Computed values

Q: What does r²SCAN-D4//ωB97X-D3(BJ) give for the gas-phase dissociative ionization e⁻ + BCl2(NEt2) → BCl2 + NEt2⁺ (rearranged) + 2 e⁻ (remark: not checked against measurements)?
A: The thermochemical threshold energy at 0 K is 10.20 eV.

Task: estimate the rev-vdW-DF2 result for adsorbed CH3CCH on ε-TaN(10-11) (N termination).
Answer: zero-point energy change on adsorption 0.03 eV, net Bader charge on the adsorbate -1.27 e, work function change on adsorption (one adsorbate per 1.12 nm²) -0.21 eV and highest harmonic wavenumber of the adsorbate 3002 cm-1

Q: What does B2GP-PLYP-D3(BJ)//ωB97X-D3(BJ) give for the gas-phase ion-pair formation e⁻ + Ga(OiPr) → Ga⁺ + OiPr⁻ + e⁻ (remark: not checked against measurements)?
A: The thermochemical threshold energy at 0 K is 8.42 eV.

Task: estimate the PBE0-D3(BJ)//ωB97X-D3(BJ) result for the gas-phase dissociation ZrF2Cl → ZrFCl + F (remark: not checked against measurements).
Answer: bond dissociation energy at 0 K 6.74 eV

Q: What does r²SCAN+rVV10 give for tetrakis(dimethylamido)hafnium adsorbed on a full inhibitor layer of 1-hexyne (bound by BuCCH → C6H9* + ½ H2; 6.1 per nm²) on pristine Cu(111) (1.48 nm² cell) (remark: not checked against measurements)?
A: The molecular adsorption energy (negative if bound) is -0.47 eV.

Q: What does r2SCAN give for beta-thallium (r2SCAN structure) (remark: the lattice has imaginary phonons at 295 K in one or more functionals)?
A: The mean Fermi velocity is 13.8 ×10⁵ m/s.

Q: What does r²SCAN+rVV10 give for hydroxylated wurtzite ZnO(0001) with 5.6 bridging OH per nm², after replacing 5.5 OH per nm² by Br (1.08 nm² cell) (remark: from a provisional projection; the polar slab has an unscreened field)?
A: The mean ICOHP of the intact back bonds to O before the modification (surface Zn bonded to 1 Br of the added atoms) is -1.97 eV and the mean ICOHP of the intact back bonds to O after the modification (surface Zn bonded to 1 Br of the added atoms) is -1.98 eV.

Q: What does r2SCAN give for nickel monosilicide (Pnma, #62) (MnP-type structure, axes b < a < c, in biaxial tension in (001), equal strains in the plane, free along its normal)?
A: The distance between the Ni-Ni neighbours that the load stretches most (at 0% biaxial strain) is 2.644 Å, the distance between the Ni-Ni neighbours that the load stretches most (at 0.8% biaxial strain) is 2.664 Å, the distance between the Ni-Ni neighbours that the load stretches most (at 2% biaxial strain) is 2.693 Å, the distance between the Ni-Ni neighbours that the load stretches most (at 4% biaxial strain) is 2.742 Å, the distance between the Ni-Ni neighbours that the load stretches most (at 6% biaxial strain) is 2.792 Å and the distance between the Ni-Ni neighbours that the load stretches most (at 8% biaxial strain) is 2.842 Å.

Task: estimate the ωB97M-V without VV10//ωB97X-D3(BJ) result for gaseous TaH2F2 (name: difluorodihydridotantalum).
Answer: dipole moment 1.26 D

Q: What does PBEsol give for perovskite-structured LaAlO3 ((001) film at +3% biaxial strain, space group Imma, pseudocubic axes a ≤ b) (remark: the same calculation in PBEsol on the r2SCAN+rVV10 structure missed its lab check)?
A: The optical permittivity along a is 4.82, the optical permittivity along b is 4.83 and the optical permittivity along c is 4.64.

Task: estimate the r2SCAN result for a Ga atom (bonded to 5 O; 3.84 Å from the defect) at an O vacancy holding two H (charge 0; as two H on metals; the missing O was bonded to 2 In, 1 Ga and 1 Zn; nearest metals Ga at 2.0 Å, In at 2.4 Å, Zn at 2.4 Å, In at 2.5 Å and In at 3.2 Å) in amorphous mixed oxide of indium, gallium and zinc in the atomic proportions 4:1:1 (remark: not checked against measurements; a learned potential made the glass; with the core hole its sign may differ).
Answer: initial-state Ga 1s binding-energy shift (relative to its element's mean in the defect-free film) -0.07 eV and initial-state Ga 1s binding-energy shift (relative to the same atom without the defect) 0.01 eV

Q: What does r²SCAN on HSE06 geometries give for a C interstitial defect in α-alumina (charge +3, spin 1/2, about C1 symmetry, nucleus: O with 1 C at 1.36 Å and 3 Al at 1.91 to 2.17 Å, 1.36 Å from the atom with the most spin) (remark: a lower, rearranged state exists; in a test radical the isotropic part was over 25% off the all-electron value)?
A: The isotropic ¹⁷O hyperfine coupling a is -41.6 MHz and the axial ¹⁷O hyperfine coupling b (A∥ = a + 2b) is -15.5 MHz.

Q: What does HSE06 on r²SCAN+rVV10 geometries give for layered hexagonal (held flat) GaN with Lu on 16.7% of the cation sites (clamped to the wurtzite phase's (0001) plane at -3% biaxial strain, one quasi-random Ga40Lu8N48 cell) (remark: not checked against measurements)?
A: The highest filled level relative to the wurtzite film's (aligned at the anions) is 0.34 eV and the lowest empty level relative to the wurtzite film's (aligned at the anions) is -0.66 eV.

Task: estimate the r2SCAN result for interstitial H at the metastable form of the coincidence interface of C54 TiSi2(001) with N-terminated wurtzite AlN(000-1) (one solute atom per 0.79 nm², matched at 4:9 surface cells, rotated by 0.1°, AlN strained by 2.5% and 1.9%, with a the shortest axis and c the longest) (remark: this method missed its lab check; an idealized interface, with no sites tried inside the AlN; the clean interface may be only metastable; the conductor would break within itself first).
Answer: Rice-Wang change in the work of separation per solute atom (negative if embrittling) (solute on the TiSi2 fracture surface) -0.04 eV and change in the work of separation per area (solute on the TiSi2 fracture surface) -0.01 J/m²

Task: estimate the r²SCAN+rVV10 result for the reaction Ga-O + HF → Ga-F + H-O of one molecule with one Ga-O bond in glassy InGaZnO4 (at one 1.84 Å bond picked as typical, with the attacked Ga bonded to 4 O, and the leaving O to 2 Ga and 2 In at angles of 104°, 121° and 135° to the bond) (remark: this method missed its lab check on reaction energies; a learned potential made the glass; other bonds change too; the search is unsure in glasses with a metal; the molecule falls apart with no barrier; the attacked bond doesn't fully break).
Answer: reaction energy (from the free gas and the empty glass, negative if favourable) -0.47 eV

Task: estimate the CCSD(T)//ωB97X-D3(BJ) result for dissociative ionization of gaseous SiH2Cl into SiH2 + Cl⁺ + 2 e⁻ by electron impact (remark: not checked against measurements).
Answer: thermochemical threshold energy at 0 K 16.53 eV

Task: estimate the r²SCAN + spin-orbit coupling result for Y4Rh9Si5 (R-3m, #166) (r2SCAN structure).
Answer: mean Fermi velocity 4.37 ×10⁵ m/s

Q: What does ωB97X-D3(BJ) give for gaseous TiBr⁻ (triplet, anion of: titanium monobromide)?
A: The Hirshfeld charge on the Ti atom is -0.55 e, the Hirshfeld charge on the Br atom is -0.45 e, the Hirshfeld spin population on the Ti atom is 1.97 and the Hirshfeld spin population on the Br atom is 0.04.

Task: estimate the r²SCAN on r²SCAN+rVV10 geometries result for a surface Ru atom (bonded to 6 Al and 4 Ru, and to O of the adsorbate; level with the adsorbate-free surface's top heavy atom; one of 2 alike) beside adsorbed atomic O on bare RuAl(110) surface (coverage 1.00 per nm²).
Answer: Bader charge of Ru (ground state) -1.15 e and Bader charge of Ru (with the core hole, counting its charge) -1.11 e

Q: What does scalar-relativistic r²SCAN give for a pair of neutral P and Xe atoms in vacuum (lowest electronic state found, the interaction energy over the bare nuclei's repulsion) (remark: not checked against measurements)?
A: The screening function (0.6 Å apart) is 0.0456, the screening function (0.7 Å apart) is 0.0324, the screening function (0.8 Å apart) is 0.0234, the screening function (0.9 Å apart) is 0.0175, the screening function (1 Å apart) is 0.0135 and the screening function (1.1 Å apart) is 0.0104.

Q: What does LAK on r²SCAN geometries give for a Zn atom (bonded to 4 O; 2.57 Å from the defect) at an O vacancy (charge 0; the missing O was bonded to 1 In, 1 Ga and 2 Zn; nearest metals Zn at 1.5 Å, Ga at 1.7 Å, In at 1.9 Å, Zn at 2.6 Å and Zn at 3.6 Å) in amorphous mixed oxide of indium, gallium and zinc in the atomic proportions 2:1:2 (remark: such values missed their lab check; a learned potential made the glass)?
A: The quadrupole coupling C_Q of ⁶⁷Zn is 34.2 MHz.

Q: What does LDA give for 5L WSe2 (AbA CaC AcA CaC AbA) (sites lettered from the bottom, anions in capitals) (remark: not checked against measurements)?
A: The mean electrostatic potential at layer 2's atoms minus layer 1's (from the bottom) is 76.6 mV, the mean electrostatic potential at layer 3's atoms minus layer 2's (from the bottom) is 1.0 mV, the mean electrostatic potential at layer 4's atoms minus layer 3's (from the bottom) is -1.0 mV and the mean electrostatic potential at layer 5's atoms minus layer 4's (from the bottom) is -76.6 mV.

Q: What does RPBE ΔSCF on r²SCAN+rVV10 geometries give for a C atom (in C3H9AlN; bonded to 3 H and N; one of 3 alike) of reacted AlH3(NMe3) (split into C3H9AlN (on Ir) and 3 × H (on Ir)) on bare Ir(111) surface (coverage 0.98 per nm²) (remark: not checked against measurements; other products may be lower; the hole is probably overscreened in this small cell; a charge-transfer final state, so the main line may lie higher)?
A: The core-level C 1s binding-energy shift (relative to C bonded to 3 H and N in gaseous AlH3(NMe3), after adding the adsorbate-free surface's work function) is 0.89 eV.

Task: estimate the scalar-relativistic Hartree-Fock result for a pair of neutral P and Co atoms in vacuum (lowest electronic state found, spin-unrestricted) (remark: unlike r2SCAN's).
Answer: net number of unpaired spins (1.1 Å apart) 4, net number of unpaired spins (1.2 Å apart) 4, net number of unpaired spins (1.3 Å apart) 4, net number of unpaired spins (1.4 Å apart) 4, net number of unpaired spins (1.5 Å apart) 4 and net number of unpaired spins (1.8 Å apart) 2